First-principles data

O_i in a-InGaZnO4, at a site where it rests at charge 0 as a peroxide ion, with O bonded to Ga at 1.95 Å, In at 2.29 Å, and O bonded to Ga at 1.90 Å, Zn at 1.97 Å by HSE (remark: a learned potential made the glass; not checked against measurements, and a related check on crystals missed; a single hole may be bound too weakly; one site in one model) -> effective correlation energy U_eff -1.25 eV
O vacancy close to the interface between SiO2 and 4H-SiC(1-100), interface 2, depth 1.2 Å into a-SiO2, 2 silicon neighbors by HSE (remark: one site in one model; this method missed its lab check) -> Hubbard U of the defect level, U_eff, with q = +1 as the middle charge state -0.16 eV